- reaction Ru(acac)2(CO)2(g) + SiH3N(CH3)2(g) → RuSi(s) + 4/5 CH2CCCCH2(g) + CH3NCH2(g) + 2 CH3CHO(g) + 4 CO(g) + 17/5 H2(g), acac: acetylacetonate: RPBE//rev-vdW-DF2 (remark: this method missed its lab check, putting depositions too far uphill) ΔE$_{elec}$ of reaction 7.33 eV, Gibbs free energy change at 200 °C for gaseous reactants and products each at 1 bar -0.33 eV, Gibbs free energy change at 300 °C for gaseous reactants and products each at 1 bar -1.69 eV, Gibbs free energy change at 400 °C for gaseous reactants and products each at 1 bar -3.06 eV
- reaction 19 Mo(s) + MoH2Cp2(g) → 10 Mo2C(s) + 6 H2(g): rev-vdW-DF2 (remark: this method missed its lab check, putting depositions too far uphill) ΔE$_{elec}$ of reaction -7.08 eV, Gibbs free energy change at 200 °C for gaseous reactants and products each at 1 bar -11.15 eV, Gibbs free energy change at 300 °C for gaseous reactants and products each at 1 bar -11.71 eV, Gibbs free energy change at 400 °C for gaseous reactants and products each at 1 bar -12.30 eV
- reaction Co(EtCp)2(g) + AlH3(N(CH3)3)(g) → CoAl(s) + 3/4 CH2CHCCH(g) + 13/2 C2H4(g) + HCN(g): optB88-vdW//rev-vdW-DF2 (remark: this method missed its lab check, putting depositions too far uphill) ΔE$_{elec}$ of reaction 5.14 eV, Gibbs free energy change at 200 °C for gaseous reactants and products each at 1 bar -0.16 eV, Gibbs free energy change at 300 °C for gaseous reactants and products each at 1 bar -1.19 eV, Gibbs free energy change at 400 °C for gaseous reactants and products each at 1 bar -2.22 eV
- the reaction Ni(iPr-amd)2(g) + 4 SiH3Cl(g) → NiSi2(s) + 2 CH3CH(CH3)NCCH2(g) + 2 SiCl2(g) + 2 CH3CN(g) + C2H2(g) + 10 H2(g), iPr-amd: N,N'-diisopropylacetamidinate: rev-vdW-DF2 (remark: this method missed its lab check, putting depositions too far uphill) ΔE$_{elec}$ of reaction 9.83 eV, Gibbs free energy change at 200 °C for gaseous reactants and products each at 1 bar 0.14 eV, Gibbs free energy change at 300 °C for gaseous reactants and products each at 1 bar -1.55 eV, Gibbs free energy change at 400 °C for gaseous reactants and products each at 1 bar -3.26 eV
- reaction AlH3(N(CH3)3)(g) + MoO2I2(g) → Mo(s) + 1/2 AlI3(g) + 1/2 AlI(g) + HCN(g) + 2 CO(g) + 11/2 H2(g): rev-vdW-DF2 (remark: this method missed its lab check, putting depositions too far uphill) ΔE$_{elec}$ of reaction 5.57 eV, Gibbs free energy change at 200 °C for gaseous reactants and products each at 1 bar -0.28 eV, Gibbs free energy change at 300 °C for gaseous reactants and products each at 1 bar -1.28 eV, Gibbs free energy change at 400 °C for gaseous reactants and products each at 1 bar -2.29 eV
- reaction Ni(iPr-dad)2(g) + 6 Al(CH3)2Cl(g) → NiAl3(s) + 3 Al(CH3)Cl2(g) + 6 CH3CCH(g) + 3/2 C2H2(g) + 4 HCN(g) + 14 H2(g), iPr-dad: 1,4-diisopropyl-1,4-diazabutadiene: rev-vdW-DF2 (remark: this method missed its lab check, putting depositions too far uphill) ΔE$_{elec}$ of reaction 25.72 eV, Gibbs free energy change at 200 °C for gaseous reactants and products each at 1 bar 8.47 eV, Gibbs free energy change at 300 °C for gaseous reactants and products each at 1 bar 5.59 eV, Gibbs free energy change at 400 °C for gaseous reactants and products each at 1 bar 2.68 eV
- the reaction Co(acac)3(g) + 2 SiHCl3(g) + 13/2 H2(g) → CoSi2(s) + 2 CH2CO(g) + 5 C2H4(g) + CO(g) + 6 HCl(g) + 3 H2O(g), acac: acetylacetonate: optB88-vdW//rev-vdW-DF2 (remark: this method missed its lab check, putting depositions too far uphill) ΔE$_{elec}$ of reaction 9.98 eV, Gibbs free energy change at 200 °C for gaseous reactants and products each at 1 bar 3.67 eV, Gibbs free energy change at 300 °C for gaseous reactants and products each at 1 bar 2.35 eV, Gibbs free energy change at 400 °C for gaseous reactants and products each at 1 bar 1.06 eV
- reaction Ni(PF3)4(g) + AlH3(N(CH3)3)(g) → NiAl(s) + N(CH3)3(g) + 4 PF3(g) + 3/2 H2(g): RPBE//rev-vdW-DF2 (remark: this method missed its lab check, putting depositions too far uphill) ΔE$_{elec}$ of reaction -0.03 eV, Gibbs free energy change at 200 °C for gaseous reactants and products each at 1 bar -3.43 eV, Gibbs free energy change at 300 °C for gaseous reactants and products each at 1 bar -4.07 eV, Gibbs free energy change at 400 °C for gaseous reactants and products each at 1 bar -4.70 eV
- reaction Ru(dmbd)(CO)3(g) + 15 O3(g) → Ru(s) + 9 CO2(g) + 5 H2(g) + 15 O2(g), dmbd: 2,3-dimethylbutadiene: r²SCAN+rVV10//rev-vdW-DF2 (remark: this method missed its lab check, putting depositions too far uphill) ΔE$_{elec}$ of reaction -56.06 eV, Gibbs free energy change at 200 °C for gaseous reactants and products each at 1 bar -64.82 eV, Gibbs free energy change at 300 °C for gaseous reactants and products each at 1 bar -66.52 eV, Gibbs free energy change at 400 °C for gaseous reactants and products each at 1 bar -68.19 eV
- reaction Ir(CH2CHCH2)3(g) + AlH3(N(CH3)3)(g) → IrAl(s) + 11/2 C2H4(g) + HCN(g) + 2 H2(g): RPBE//rev-vdW-DF2 (remark: this method missed its lab check, putting depositions too far uphill) ΔE$_{elec}$ of reaction -0.42 eV, Gibbs free energy change at 200 °C for gaseous reactants and products each at 1 bar -5.66 eV, Gibbs free energy change at 300 °C for gaseous reactants and products each at 1 bar -6.64 eV, Gibbs free energy change at 400 °C for gaseous reactants and products each at 1 bar -7.61 eV
- reaction Ti(N(CH3)2)2Cl2(g) + 11/6 [AlCl3]2(g) + 9/2 H2(g) → Al3Ti(s) + 2/3 AlCl3(g) + 2 CH3NCH2(g) + 11 HCl(g): RPBE//rev-vdW-DF2 (remark: this method missed its lab check, putting depositions too far uphill) ΔE$_{elec}$ of reaction 14.38 eV, Gibbs free energy change at 200 °C for gaseous reactants and products each at 1 bar 9.64 eV, Gibbs free energy change at 300 °C for gaseous reactants and products each at 1 bar 8.74 eV, Gibbs free energy change at 400 °C for gaseous reactants and products each at 1 bar 7.85 eV
- reaction TiBr4(g) + 3/2 NH3(g) → TiN(s) + 1/4 NHNH(g) + 4 HBr(g): RPBE//rev-vdW-DF2 (remark: this method missed its lab check, putting depositions too far uphill) ΔE$_{elec}$ of reaction 3.34 eV, Gibbs free energy change at 200 °C for gaseous reactants and products each at 1 bar 1.94 eV, Gibbs free energy change at 300 °C for gaseous reactants and products each at 1 bar 1.74 eV, Gibbs free energy change at 400 °C for gaseous reactants and products each at 1 bar 1.54 eV
- reaction 2 Rh(acac)3(g) + 9 Al(N(CH3)2)3(g) + 15/2 H2(g) → Rh2Al9(s) + 6 CH3CHCH2(g) + 27 CH3NCH2(g) + 6 C2H4(g) + 12 H2O(g), acac: acetylacetonate: RPBE//rev-vdW-DF2 (remark: this method missed its lab check, putting depositions too far uphill) ΔE$_{elec}$ of reaction 19.58 eV, Gibbs free energy change at 200 °C for gaseous reactants and products each at 1 bar -9.31 eV, Gibbs free energy change at 300 °C for gaseous reactants and products each at 1 bar -14.90 eV, Gibbs free energy change at 400 °C for gaseous reactants and products each at 1 bar -20.43 eV
- reaction IrH(CO)4(g) + 9/4 O2(g) → Ir(s) + 4 CO2(g) + 1/2 H2O(g): RPBE//rev-vdW-DF2 (remark: this method missed its lab check, putting depositions too far uphill) ΔE$_{elec}$ of reaction -10.82 eV, Gibbs free energy change at 200 °C for gaseous reactants and products each at 1 bar -11.02 eV, Gibbs free energy change at 300 °C for gaseous reactants and products each at 1 bar -11.10 eV, Gibbs free energy change at 400 °C for gaseous reactants and products each at 1 bar -11.18 eV
- net deposition reaction PtCl2(CO)2 (g) + 4 SiH3Cl (g) -> PtSi (s) + 3 SiCl2 (g) + 2 CO (g) + 6 H2 (g): RPBE//rev-vdW-DF2 (remark: this method missed its lab check, putting depositions too far uphill) ΔE$_{elec}$ of reaction 2.43 eV, Gibbs free energy change at 200 °C for gaseous reactants and products each at 1 bar -1.62 eV, Gibbs free energy change at 300 °C for gaseous reactants and products each at 1 bar -2.37 eV, Gibbs free energy change at 400 °C for gaseous reactants and products each at 1 bar -3.13 eV
- reaction 2 Ni(CH2CHCH2)Cp(g) + SiHCl3(g) + 3 H2(g) → Ni2Si(s) + 2 CpH(g) + 2 CH3CHCH2(g) + 3 HCl(g): RPBE//rev-vdW-DF2 (remark: this method missed its lab check, putting depositions too far uphill) ΔE$_{elec}$ of reaction -1.60 eV, Gibbs free energy change at 200 °C for gaseous reactants and products each at 1 bar -2.36 eV, Gibbs free energy change at 300 °C for gaseous reactants and products each at 1 bar -2.58 eV, Gibbs free energy change at 400 °C for gaseous reactants and products each at 1 bar -2.79 eV
- reaction Ti(C6H6)2(g) + 2 Al(CH3)2Cl(g) + 39/2 H2(g) → TiAl(s) + Al(CH3)Cl2(g) + 15 CH4(g): rev-vdW-DF2 (remark: this method missed its lab check, putting depositions too far uphill) ΔE$_{elec}$ of reaction -15.26 eV, Gibbs free energy change at 200 °C for gaseous reactants and products each at 1 bar -8.91 eV, Gibbs free energy change at 300 °C for gaseous reactants and products each at 1 bar -8.21 eV, Gibbs free energy change at 400 °C for gaseous reactants and products each at 1 bar -7.45 eV
- reaction 2 CoCp(CO)2(g) + 1/2 Si2Cl6(g) + 5/2 H2(g) → Co2Si(s) + 2 CpH(g) + 4 CO(g) + 3 HCl(g): rev-vdW-DF2 (remark: this method missed its lab check, putting depositions too far uphill) ΔE$_{elec}$ of reaction 4.34 eV, Gibbs free energy change at 200 °C for gaseous reactants and products each at 1 bar 1.32 eV, Gibbs free energy change at 300 °C for gaseous reactants and products each at 1 bar 0.72 eV, Gibbs free energy change at 400 °C for gaseous reactants and products each at 1 bar 0.13 eV
- reaction Rh(EtCp)(chd)(g) + 39/4 O2(g) → Rh(s) + C6H6(g) + 7 CO2(g) + 11/2 H2O(g), chd: 1,3-cyclohexadiene: optB88-vdW//rev-vdW-DF2 (remark: this method missed its lab check, putting depositions too far uphill) ΔE$_{elec}$ of reaction -40.84 eV, Gibbs free energy change at 200 °C for gaseous reactants and products each at 1 bar -42.39 eV, Gibbs free energy change at 300 °C for gaseous reactants and products each at 1 bar -42.76 eV, Gibbs free energy change at 400 °C for gaseous reactants and products each at 1 bar -43.12 eV
- W(CH$_{3}$)$_{6}$(g) + 4 SiH$_{3}$Cl(g) → WSi$_{2}$(s) + 2 SiCl$_{2}$(g) + 6 H$_{2}$(g) + 6 CH$_{3}$(g): r²SCAN+rVV10//rev-vdW-DF2 (remark: this method missed its lab check, putting depositions too far uphill) ΔE$_{elec}$ of reaction 8.55 eV, Gibbs free energy change at 200 °C for gaseous reactants and products each at 1 bar 1.84 eV, Gibbs free energy change at 300 °C for gaseous reactants and products each at 1 bar 0.63 eV, Gibbs free energy change at 400 °C for gaseous reactants and products each at 1 bar -0.59 eV
- the reaction MoCl5(g) + 2 SiCl4(g) + 13/2 H2(g) → MoSi2(s) + 13 HCl(g): RPBE//rev-vdW-DF2 (remark: this method missed its lab check, putting depositions too far uphill) ΔE$_{elec}$ of reaction 4.59 eV, Gibbs free energy change at 200 °C for gaseous reactants and products each at 1 bar 2.05 eV, Gibbs free energy change at 300 °C for gaseous reactants and products each at 1 bar 1.51 eV, Gibbs free energy change at 400 °C for gaseous reactants and products each at 1 bar 0.98 eV
- reaction Rh(acac)(CO)2(g) + AlI3(g) + 1/2 H2(g) → RhAl(s) + CH3CCC(CH3)O(g) + 2 CO(g) + 3/2 I2(g) + H2O(g), acac: acetylacetonate: rev-vdW-DF2 (remark: this method missed its lab check, putting depositions too far uphill) ΔE$_{elec}$ of reaction 3.84 eV, Gibbs free energy change at 200 °C for gaseous reactants and products each at 1 bar 1.50 eV, Gibbs free energy change at 300 °C for gaseous reactants and products each at 1 bar 1.04 eV, Gibbs free energy change at 400 °C for gaseous reactants and products each at 1 bar 0.58 eV
- reaction 2 [AlI3]2(g) + 1/2 [ScI3]2(g) + 6 H2(g) → Al3Sc(s) + AlI3(g) + 12 HI(g): rev-vdW-DF2 (remark: this method missed its lab check, putting depositions too far uphill) ΔE$_{elec}$ of reaction 13.20 eV, Gibbs free energy change at 200 °C for gaseous reactants and products each at 1 bar 9.57 eV, Gibbs free energy change at 300 °C for gaseous reactants and products each at 1 bar 8.91 eV, Gibbs free energy change at 400 °C for gaseous reactants and products each at 1 bar 8.26 eV
- reaction 5 PtSi(s) + Pt(acac)2(g) → 3 Pt2Si(s) + 2 SiO2(s) + 13/2 C(s) + 7/2 CH4(g), acac: acetylacetonate: r²SCAN+rVV10//rev-vdW-DF2 (remark: this method missed its lab check, putting depositions too far uphill) ΔE$_{elec}$ of reaction -14.50 eV, Gibbs free energy change at 200 °C for gaseous reactants and products each at 1 bar -15.54 eV, Gibbs free energy change at 300 °C for gaseous reactants and products each at 1 bar -15.71 eV, Gibbs free energy change at 400 °C for gaseous reactants and products each at 1 bar -15.87 eV